## rhombohedral CdGa4As4S (R3m, no. 160)
DFT (r2SCAN) results
volumetric mass density: 5.17 g/cm3
decomposition energy ΔE_d (compound minus competing phases): 7 meV atom⁻¹
atomization energy per atom: 3.20 eV/atom

## Ba2NiOsO6 (P-3m1)
DFT (r2SCAN) results
volumetric mass density: 7.72 g/cm3
decomposition energy ΔE_d (compound minus competing phases): -20 meV atom⁻¹
atomization energy per atom: 5.46 eV/atom
density of states at the Fermi level: 0.55 per eV per atom

## chalcopyrite ZnGeSb2 (I-42d, no. 122)
r²SCAN+rVV10 results
volumetric mass density: 5.65 g/cm3
decomposition energy ΔE_d (compound minus competing phases): 15 meV atom⁻¹
atomization energy per atom: 2.86 eV/atom

## Ba2CaAs2 (Ibam)
r²SCAN+rVV10 results
volumetric mass density: 4.38 g/cm3
decomposition energy ΔE_d (compound minus competing phases): 25 meV atom⁻¹
atomization energy per atom: 3.92 eV/atom

## tetragonal Sr3Rh2O7 (I4/mmm, no. 139)
DFT (r2SCAN) results
volumetric mass density: 6.16 g/cm3
decomposition energy ΔE_d (compound minus competing phases): 36 meV atom⁻¹
atomization energy per atom: 5.04 eV/atom
density of states at the Fermi level: 0.39 per eV per atom

## Sn5Se7 (C2/m)
DFT (r2SCAN) results
volumetric mass density: 5.74 g/cm3
decomposition energy ΔE_d (compound minus competing phases): 29 meV atom⁻¹
atomization energy per atom: 3.23 eV/atom
density of states at the Fermi level: 0.17 per eV per atom

## cubic ordered Hg0.25Cd0.75S (P-43m, no. 215)
r²SCAN+rVV10 results
volumetric mass density: 5.50 g/cm3
decomposition energy ΔE_d (compound minus competing phases): 15 meV atom⁻¹
atomization energy per atom: 2.75 eV/atom

## Nb6Mo5Ru (Immm)
DFT (r2SCAN) results
volumetric mass density: 9.53 g/cm3
decomposition energy ΔE_d (compound minus competing phases): -7 meV atom⁻¹
atomization energy per atom: 6.26 eV/atom
density of states at the Fermi level: 0.55 per eV per atom

## hexagonal Hf4InC3 (P63/mmc, no. 194)
DFT (r2SCAN) results
volumetric mass density: 11.93 g/cm3
decomposition energy ΔE_d (compound minus competing phases): 0 meV atom⁻¹
atomization energy per atom: 7.31 eV/atom
density of states at the Fermi level: 0.19 per eV per atom

## rhombohedral CdGa4Sb4Se (R3m, no. 160)
r²SCAN+rVV10 results
volumetric mass density: 5.59 g/cm3
decomposition energy ΔE_d (compound minus competing phases): 7 meV atom⁻¹
atomization energy per atom: 3.04 eV/atom

## monoclinic Cu2Te3 (C2/m, no. 12)
rev-vdW-DF2 results
volumetric mass density: 7.29 g/cm3
decomposition energy ΔE_d (compound minus competing phases): 30 meV atom⁻¹
density of states at the Fermi level: 0.41 per eV per atom

## K2PtCl6-type rubidium hexachlorohafnate
r²SCAN+rVV10 results
volumetric mass density: 3.70 g/cm3
decomposition energy ΔE_d (compound minus competing phases): -109 meV atom⁻¹
atomization energy per atom: 4.15 eV/atom

## hexagonal In2Nb3Se4S2 (P-6m2, no. 187)
r²SCAN+rVV10 results
volumetric mass density: 6.16 g/cm3
decomposition energy ΔE_d (compound minus competing phases): 55 meV atom⁻¹
atomization energy per atom: 4.79 eV/atom
density of states at the Fermi level: 0.31 per eV per atom

## tetragonal Li8Mg (I4/mmm, no. 139)
DFT (r2SCAN) results
volumetric mass density: 0.71 g/cm3
decomposition energy ΔE_d (compound minus competing phases): 4 meV atom⁻¹
atomization energy per atom: 1.60 eV/atom
density of states at the Fermi level: 0.43 per eV per atom

## cubic Fe13Zn3 (Pm-3m, no. 221)
DFT (r2SCAN) results
volumetric mass density: 8.01 g/cm3
decomposition energy ΔE_d (compound minus competing phases): 30 meV atom⁻¹
atomization energy per atom: 4.04 eV/atom
density of states at the Fermi level: 0.42 per eV per atom

## orthorhombic TlCu2TaS4 (Ama2, no. 40)
r²SCAN+rVV10 results
volumetric mass density: 5.89 g/cm3
decomposition energy ΔE_d (compound minus competing phases): 0 meV atom⁻¹
atomization energy per atom: 4.65 eV/atom

## rhombohedral InSbTe2 (R3m, no. 160)
DFT (r2SCAN) results
volumetric mass density: 5.98 g/cm3
decomposition energy ΔE_d (compound minus competing phases): 146 meV atom⁻¹
atomization energy per atom: 2.53 eV/atom

## orthorhombic HfTcB2 (Pnma, no. 62)
DFT (r2SCAN) results
volumetric mass density: 10.85 g/cm3
decomposition energy ΔE_d (compound minus competing phases): 62 meV atom⁻¹
atomization energy per atom: 7.02 eV/atom
density of states at the Fermi level: 0.36 per eV per atom

## monoclinic wolframite-type CuWO4 (P2/c)
r²SCAN+U results
volumetric mass density: 7.90 g/cm3
decomposition energy ΔE_d (compound minus competing phases): 11 meV atom⁻¹
experiment: CuWO4 (P-1): density = 7.5 g/cm³ (298 K)

## orthorhombic ScZr7 (Immm, no. 71)
DFT (r2SCAN) results
volumetric mass density: 6.03 g/cm3
decomposition energy ΔE_d (compound minus competing phases): 26 meV atom⁻¹
atomization energy per atom: 5.47 eV/atom
density of states at the Fermi level: 0.56 per eV per atom

## Sc3AlO6 (R-3)
DFT (r2SCAN) results
volumetric mass density: 3.90 g/cm3
decomposition energy ΔE_d (compound minus competing phases): -1 meV atom⁻¹
atomization energy per atom: 6.99 eV/atom

## tetragonal ZnIn2SnP4 (I-42m, no. 121)
r²SCAN+rVV10 results
volumetric mass density: 4.67 g/cm3
decomposition energy ΔE_d (compound minus competing phases): 7 meV atom⁻¹
atomization energy per atom: 3.38 eV/atom

## Ac3Pt8Au (R3m)
DFT (r2SCAN) results
volumetric mass density: 16.64 g/cm3
decomposition energy ΔE_d (compound minus competing phases): 6 meV atom⁻¹
atomization energy per atom: 5.92 eV/atom
density of states at the Fermi level: 0.56 per eV per atom

## orthorhombic Bi2InTaO7 (Imma, no. 74)
DFT (r2SCAN) results
volumetric mass density: 9.05 g/cm3
decomposition energy ΔE_d (compound minus competing phases): 54 meV atom⁻¹
atomization energy per atom: 5.15 eV/atom